{"formula": "InGaZnO₄:Ce (R3m, 11.1% substitution on the In site, [Ce] = 1.4×10²¹ cm⁻³)", "case": "Ga/Zn layer-ordered crystal, periodic neutral dopants, pristine r2SCAN cell, no SOC", "xc": "HSE06 on r2SCAN geometries", "remark": "not checked against measurements", "magnetic moment per dopant [μB]": 1, "magnetic moment on Ce [μB]": 0.93, "magnetic moment on Ce's neighbors [μB]": -0.02}
{"formula": "AlN (P63mc) with S on 2.78% of the N sites (1.3×10²¹ cm⁻³)", "case": "periodic array of neutral dopants, at the undoped r2SCAN lattice, site symmetry m, no spin-orbit coupling", "xc": "LAK on r2SCAN geometries", "remark": "not checked against measurements", "magnetic moment per dopant [μB]": 1, "magnetic moment on S [μB]": 0.00, "magnetic moment on S's neighbors [μB]": 0.12}
{"formula": "InP (F-43m) with C replacing 1.56% of the In atoms (3.1×10²⁰ cm⁻³)", "case": "supercell with periodic neutral dopants, lattice constants from r2SCAN+rVV10 for the undoped host, 3m site, no spin-orbit", "xc": "LAK on r2SCAN geometries", "remark": "not checked against measurements; another form is close in energy, and other methods may prefer it", "magnetic moment per dopant [μB]": 1, "magnetic moment on C [μB]": 0.35, "magnetic moment on C's neighbors [μB]": 0.00}
{"formula": "MgZnO2 (Pmc21) with Nb on 6.25% of the Mg sites (1.3×10²¹ cm⁻³)", "case": "ordered alloy, periodic array of neutral dopants, at the undoped r2SCAN lattice, no spin-orbit coupling", "xc": "r²SCAN", "remark": "not checked against measurements", "magnetic moment per dopant [μB]": 2.02, "magnetic moment on Nb [μB]": 1.48, "magnetic moment on Nb's neighbors [μB]": 0.11}
{"formula": "InAs (F-43m) with Hf on 3.12% of the In sites (5.6×10²⁰ cm⁻³)", "case": "periodic array of neutral dopants, at the undoped r2SCAN+rVV10 lattice, no spin-orbit coupling", "xc": "r²SCAN", "remark": "not checked against measurements; dopant states pin the Fermi level, so the carrier count is an estimate", "magnetic moment per dopant [μB]": 0.35, "magnetic moment on Hf [μB]": 0.15, "magnetic moment on Hf's neighbors [μB]": -0.01}
{"formula": "3C polytype of SiC (F-43m) with vanadium substituting for 3.12% of the carbon at a dopant density of 1.5×10²¹ cm⁻³", "case": "neutral impurities periodically arranged on sites of 3m symmetry, undoped crystal's r2SCAN cell dimensions, no spin-orbit interaction", "xc": "LAK on r2SCAN geometries", "remark": "not checked against measurements", "magnetic moment per dopant [μB]": 3, "magnetic moment on V [μB]": 1.64, "magnetic moment on V's neighbors [μB]": 0.06}
{"formula": "2H-stacked WS₂ (P63/mmc) in which germanium substitutes for 2.08% of the sulfur atoms (impurity density 7.7×10²⁰ cm⁻³)", "case": "layered bulk, q = 0 dopants in a periodic supercell, cell fixed at the host r2SCAN+rVV10 lattice, dopant site 3m, spin-orbit coupling not included", "xc": "TASK on r2SCAN+rVV10 geometries", "remark": "not checked against measurements; another form is close in energy, and other methods may prefer it", "magnetic moment per dopant [μB]": 1.99, "magnetic moment on Ge [μB]": 0.30, "magnetic moment on Ge's neighbors [μB]": 0.89}
{"formula": "α-Ga2O3 (R-3c) with Mo on 6.25% of the Ga sites (2.6×10²¹ cm⁻³)", "case": "periodic array of neutral dopants, at the undoped r2SCAN lattice, no spin-orbit coupling", "xc": "TASK on r2SCAN geometries", "remark": "not checked against measurements", "magnetic moment per dopant [μB]": 3, "magnetic moment on Mo [μB]": 2.61, "magnetic moment on Mo's neighbors [μB]": 0.01}
{"formula": "3C polytype of SiC (F-43m) with cadmium substituting for 6.25% of the silicon at a dopant density of 3.0×10²¹ cm⁻³", "case": "neutral dopants in a periodic supercell, undoped r2SCAN lattice parameters, without SOC", "xc": "r²SCAN", "remark": "not checked against measurements; its carriers are neither clearly free nor bound", "magnetic moment per dopant [μB]": 2, "magnetic moment on Cd [μB]": 0.19, "magnetic moment on Cd's neighbors [μB]": 0.70}
{"formula": "α-Ga₂O₃:Ta (R-3c) with Ta_Ga on 3.12% of Ga sites, 1.3×10²¹ cm⁻³", "case": "q = 0 dopants in a periodic supercell, undoped-host r2SCAN lattice parameters, 1 site symmetry, scalar-relativistic", "xc": "LAK on r2SCAN geometries", "remark": "not checked against measurements; another form is close in energy, and other methods may prefer it", "magnetic moment per dopant [μB]": 1.02, "magnetic moment on Ta [μB]": 0.73, "magnetic moment on Ta's neighbors [μB]": 0.03}
{"formula": "β-Ga₂O₃ (space group C2/m) doped with 1.6×10²¹ cm⁻³ V (4.17% substitution on the Ga sublattice)", "case": "uncharged dopants in a regular array, each next to 6 oxygen atoms, r2SCAN lattice as before doping, mirror-only site symmetry, SOC ignored", "xc": "TASK on r2SCAN geometries", "remark": "not checked against measurements", "magnetic moment per dopant [μB]": 2, "magnetic moment on V [μB]": 1.98, "magnetic moment on V's neighbors [μB]": -0.16}
{"formula": "γ-InSe (R3m) with 3.12 at.% of the Se sublattice occupied by N (5.3×10^20 cm^-3)", "case": "bulk layered host, neutral dopant superlattice, site next to 3 In on the +z side of its layer, pristine r2SCAN+rVV10 lattice constants, dopant site symmetry 3m, without spin-orbit coupling", "xc": "TASK on r2SCAN+rVV10 geometries", "remark": "not checked against measurements; another form is close in energy, and other methods may prefer it; its carriers are neither clearly free nor bound", "magnetic moment per dopant [μB]": 0.94, "magnetic moment on N [μB]": 0.41, "magnetic moment on N's neighbors [μB]": -0.01}